We ran the Boltzmann equation for a metal (on r2SCAN's electron-phonon coupling, with PBEsol's spin-orbit correction) on Al2PtRu [No. 123] and found that its electronic mean free path ℓ at room temperature from r²SCAN, with any spin–orbit coupling correction included is 27.5 nm, its phonon contribution to the electrical resistivity at room temperature at the r2SCAN level, with any spin-orbit coupling (SOC) correction included is 8.79 μΩ-cm, its ρ(300 K) for 8 nm × 8 nm wire (r2SCAN, SOC-corrected where applicable) is 29.4 μΩ-cm, its Drude relaxation time at room temperature is 22.3 fs, its ratio of worst-direction to best-direction resistivity in r2SCAN, after any SOC correction is 1.25 and its minimum over directions of the phonon-limited resistivity ρ at room temperature (r2SCAN, with SOC correction if any) is 7.63 μΩ-cm.
When InN2Ti3 [No. 194] is calculated with phonons alone in r2SCAN, at 300 K, the electronic mean free path ℓ at room temperature from r²SCAN, with any spin–orbit coupling correction included is 2.7 nm and the ρ_ph(300 K) is 76.73 μΩ-cm.
We ran phonons alone in r2SCAN, at 300 K on Ca2O9Sr6Y [No. 148] and found that its electronic mean free path ℓ at room temperature from r²SCAN, with any spin–orbit coupling correction included is 12.1 nm and its ρ_ph(300 K) is 32.62 μΩ-cm.
When Sc2Cu2Si3 [Cmcm] is calculated with phonons alone in r2SCAN, at 300 K, the electronic mean free path ℓ at room temperature from r²SCAN, with any spin–orbit coupling correction included is 10.2 nm and the ρ_ph(300 K) is 29.28 μΩ-cm.
When AlCa2Li [No. 225] is calculated with phonons alone in r2SCAN, at 300 K, the electronic mean free path ℓ at room temperature from r²SCAN, with any spin–orbit coupling correction included is 6.9 nm and the phonon contribution to the electrical resistivity at room temperature at the r2SCAN level, with any spin-orbit coupling (SOC) correction included is 55.59 μΩ-cm.
When C4OScZr4 [No. 139] is calculated with phonons alone in r2SCAN, at 300 K, the electronic mean free path ℓ at room temperature from r²SCAN, with any spin–orbit coupling correction included is 12.6 nm and the ρ_ph(300 K) is 20.51 μΩ-cm.
We ran phonons alone in r2SCAN, at 300 K on Al9LaY2 [No. 166] and found that its electronic mean free path ℓ at room temperature from r²SCAN, with any spin–orbit coupling correction included is 6.8 nm and its ρ_ph(300 K) is 33.32 μΩ-cm.
We ran the Boltzmann equation for a metal (on r2SCAN's electron-phonon coupling, with PBEsol's spin-orbit correction) on BiSc2Te [No. 57] and found that its electronic mean free path ℓ at room temperature from r²SCAN, with any spin–orbit coupling correction included is 8.1 nm, its phonon contribution to the electrical resistivity at room temperature at the r2SCAN level, with any spin-orbit coupling (SOC) correction included is 30.81 μΩ-cm, its ρ(300 K) for 8 nm × 8 nm wire (r2SCAN, SOC-corrected where applicable) is 38.7 μΩ-cm, its Drude relaxation time at room temperature (r2SCAN, with any spin-orbit correction) is 18.3 fs, its ratio of worst-direction to best-direction resistivity in r2SCAN, after any SOC correction is 1.79 and its minimum over directions of the phonon-limited resistivity ρ at room temperature (r2SCAN, with SOC correction if any) is 22.31 μΩ-cm.
When GaRu3Y3 [No. 63] is calculated with phonons alone in r2SCAN, at 300 K, the electronic mean free path ℓ at room temperature from r²SCAN, with any spin–orbit coupling correction included is 3.6 nm and the phonon contribution to the electrical resistivity at room temperature at the r2SCAN level, with any spin-orbit coupling (SOC) correction included is 72.26 μΩ-cm.
When Al3Be17Co4 [No. 115] is calculated with phonons alone in r2SCAN, at 300 K, the electronic mean free path ℓ at room temperature from r²SCAN, with any spin–orbit coupling correction included is 12.3 nm and the ρ_ph(300 K) is 27.62 μΩ-cm.
When AuCaO6Pt2 [No. 65] is calculated with the Boltzmann equation for a metal (on r2SCAN's electron-phonon coupling, with PBEsol's spin-orbit correction), the electronic mean free path ℓ at room temperature from r²SCAN, with any spin–orbit coupling correction included is 2.6 nm, the phonon contribution to the electrical resistivity at room temperature at the r2SCAN level, with any spin-orbit coupling (SOC) correction included is 135.09 μΩ-cm, the ρ(300 K) for 8 nm × 8 nm wire (r2SCAN, SOC-corrected where applicable) is 88.5 μΩ-cm, the Drude relaxation time at room temperature (r2SCAN, with any spin-orbit correction) is 7.7 fs, the electrical resistivity anisotropy ratio (max/min) is 6.31 and the intrinsic (phonon-limited) resistivity along the easy transport direction at room temperature is 74.65 μΩ-cm.
As measured, IrO2 (P42/mnm) has a resistivity of 49 μΩ cm (rutile, 300 K). When rutile IrO2 is calculated with the Boltzmann equation for a metal (on r2SCAN's electron-phonon coupling, with PBEsol's spin-orbit correction), the electronic mean free path ℓ at room temperature from r²SCAN, with any spin–orbit coupling correction included is 11.8 nm, the ρ_ph(300 K) is 13.25 μΩ-cm, the ρ(300 K) for 8 nm × 8 nm wire (r2SCAN, SOC-corrected where applicable) is 24.2 μΩ-cm, the Drude relaxation time at room temperature (r2SCAN, with any spin-orbit correction) is 33.6 fs, the ratio of worst-direction to best-direction resistivity in r2SCAN, after any SOC correction is 1.63 and the minimum over directions of the phonon-limited resistivity ρ at room temperature (r2SCAN, with SOC correction if any) is 11.53 μΩ-cm.